First-principles data

* amorphous SiO2 surface bearing 4.1 OH per square nanometre, etch step (*O)SiF3 + HF(g) → *OH + SiF4(g) (HF breaking the last Si-O back bond; once the site has reacted with 2 HF), at a site where one Si atom starts bonded to F at 1.56, F at 1.57, F at 1.57, O at 1.60 Å, 1.45 nm² cell: ωB97M-V//r²SCAN+rVV10 with a CCSD(T) cluster correction (remark: not checked against measurements; one patch of a glass that a learned potential made; one site of one small amorphous model; the surface is metastable, as it has a lower form) reactant adsorption energy before reaction (negative means binding) -0.44 eV, net reaction energy including product desorption, relative to the separated reactants 0.04 eV, reaction energy from the separated reactants to the adsorbed products, before desorption -0.31 eV
* gaseous RuH2(CO)3, name: tricarbonyldihydridoruthenium: PBE0-D3(BJ)//ωB97X-D3(BJ) (remark: not checked against measurements) vertical ionisation energy (VIE) 9.38 eV, adiabatic ionization potential with rearrangement of the cation 7.83 eV, vertical EA 1.43 eV, adiabatic electron affinity 1.74 eV, anion vertical electron detachment energy (VEDE) 1.97 eV